According to LDA, Al<sub>2</sub>O<sub>4</sub>Zn spinel (Fd-3m) (+2.4% uniaxial strain along [001]) has a strain energy E<sub>s</sub> of 3.170 meV per atom and a σ<sub>uniaxial</sub> (tensile > 0) of 4.636 GPa.
According to RPBE, OZn (F-43m) (+2.25% biaxial strain in the (001) plane, other dimensions held) has a strain energy E<sub>s</sub> of 9.171 meV per atom and a mean in-plane stress σ<sub>∥</sub> (positive = tensile) of 5.051 GPa.